Simulation summary

Ni_6 on monolayer h-BN, lowest form found, unreacted with the surface; HSE06+D3(BJ)//r2SCAN+rVV10 (remark: the same calculation in r2SCAN+rVV10 missed its lab check); cluster binding energy per atom vs. separated adatoms on the surface (positive = bound): 1.72 eV; energy released per atom on forming the adsorbed cluster from free gas-phase atoms (positive if exothermic): 1.95 eV; fragmentation energy into adsorbed clusters of 4 and 2 atoms: 2.90 eV
a-InGaZnO4 (low density, 5.53 g/cc), Zn atom (with a share of the trapped electrons; neighbours O at 2.01, 2.01 and 2.06 Å; nearest metal Ga at 2.51 Å; 1.76 Å from the defect) at an O vacancy (charge 0; the missing O was bonded to 1 In, 2 Ga and 1 Zn; nearest metals Ga at 1.7 Å, Zn at 1.8 Å, In at 2.4 Å, Ga at 2.5 Å and Ga at 3.4 Å); HSE06 on r2SCAN geometries (remark: such values missed their lab check; a learned potential made the glass); ⁶⁷Zn NQCC (C_Q): 13.9 MHz; quadrupolar asymmetry parameter η_Q: 0.78
gas-phase reaction Ge(CF3)4 → Ge(CF3)3 + CF3; a collision-limit estimate on r2SCAN-D4//PBE0-D3(BJ) (remark: not checked against measurements); log10 of the upper limit to the high-pressure-limit rate constant (s⁻¹) at 200 °C: -10.3; log10 of the upper limit to the high-pressure-limit rate constant (s⁻¹) at 300 °C: -4.9; log10 of the upper limit to the high-pressure-limit rate constant (s⁻¹) at 400 °C: -1.1
the gas-phase dissociative electron attachment e⁻ + SiH2(OH)2 → SiH(OH)2⁻ + H; PBE0-D3(BJ)//ωB97X-D3(BJ) (remark: not checked against measurements); thermodynamic energy threshold E_thr at 0 K: 2.81 eV
N2O* → N2* + O* on Ir(111); r2SCAN+rVV10//rev-vdW-DF2 (remark: the same calculation in rev-vdW-DF2 missed its lab check); activation energy from the adsorbed reactant: 0.05 eV; energy of the activated complex relative to the reactant in the gas phase: -0.70 eV
polar orthorhombic (Pca21) HfO2 with Y on 12.5% of the cation sites and F on 6.25% of the anion sites, stress-free, one quasi-random Hf28Y4O60F4 cell, single domain, axis 1 the long one and 3 along the polarization as counted from fluorite; DFT (LDA) (remark: not checked against measurements); piezo coefficient d33: -2.4 pm/V; piezo coefficient d31: -0.6 pm/V; piezo coefficient d32: -1.7 pm/V; piezo coefficient d15: -0.7 pm/V; piezo coefficient d24: 7.8 pm/V; d33,f piezo coefficient of a clamped thin film (c-axis direction): -3.22 pm/V
electron-attachment-induced cleavage of vapor-phase ZnClBr into neutral ZnCl and the atomic bromine anion; CCSD(T)//ωB97X-D3(BJ) (remark: not checked against measurements); thermodynamic energy threshold E_thr at 0 K: 0.68 eV
AuLu2 (Pnma, No. 62), r2SCAN structure, axes b < a < c; LAK + Boltzmann transport with a constant relaxation time (remark: the same calculation in r2SCAN missed its lab check on Hall coefficients for a constant mean free path; the mean Hall coefficient's sign depends on the scattering that is assumed); initial slope dρ_H/dB of the ordinary Hall resistivity for B ∥ a at 295 K (negative if electron-like): 10.4 ×10⁻¹⁰ m³/C; ordinary R_H (B ∥ b, B → 0, 295 K): -23.0 ×10⁻¹⁰ m³/C; ordinary part of the weak-field Hall coefficient at 295 K for H//c (R_H < 0 if electron-like): 7.22 ×10⁻¹⁰ m³/C; ordinary Hall coefficient R_0 in the weak-field limit at 295 K, averaged over directions (negative for electron-like carriers): -1.82 ×10⁻¹⁰ m³/C
non-crystalline SiO2, one H2O molecule, at one cell's bottleneck, centred 2.11 Å from the nearest atom of the undisturbed glass, closest contact H to O 1.79 Å; transition-state theory on r2SCAN+rVV10 (remark: this method missed its lab check on average over such films; a learned potential made the glass; uncertain by an order of magnitude or more; a real film may be far more permeable); log10 permeability coefficient (mol m⁻¹ s⁻¹ Pa⁻¹) for that cell at 200 °C, dilute gas: -17.7; log10 permeability coefficient (mol m⁻¹ s⁻¹ Pa⁻¹) for that cell at 400 °C, dilute gas: -17.0; log10 permeability coefficient (mol m⁻¹ s⁻¹ Pa⁻¹) for that cell at 900 °C, dilute gas: -16.1
dissociative electron attachment to gas-phase W(OH) giving W⁻ + OH; PBE0-D3(BJ)//ωB97X-D3(BJ) (remark: not checked against measurements; includes a large, rough spin-orbit shift; a ground state's spin is unsure); thermodynamic energy threshold E_thr at 0 K: 3.32 eV
intermediate in the aqueous oxidation of the In-As bond of InCl2(H2O)-AsH2 (a cluster model of InAs) by H2O2, 3 further explicit waters, etchant at 1 mol/L, multistep oxidation; at this point: with the bond whole and no new group other than water on the metal after the oxidant has split; ωB97M-V/SMD//B3LYP-D4; In–As(leaving group) Wiberg bond index: 0.58; partial charge on the central In from IAO population analysis: 1.18 e; net atomic charge of the leaving As from IAO population analysis: 0.79 e
amorphous ternary oxide containing indium and gallium in a mole ratio of 1 to 2, metal atom (of those within 4 Å) whose 1s level changes most at interstitial H (charge +1); LAK ΔSCF on r2SCAN geometries (remark: not checked against measurements; a learned potential made the glass; without the cell's charged background, about 0.2 eV higher per unit of positive charge; some sites include a lasting rearrangement of the glass); mean Ga 2p core-level binding-energy shift over 7 Ga sites (relative to the Ga mean in the defect-free film): 0.19 eV; lowest Ga 2p binding energy shift among 7 Ga sites with respect to the Ga average in the defect-free film: -0.14 eV; Ga 2p BE shift vs. the defect-free film's Ga mean (highest of 7 sites occupied by Ga): 0.41 eV